Ag2Br6Sn (R-3), at p = 4 GPa | r2SCAN+D3(BJ) | volume: 25 Å³/atom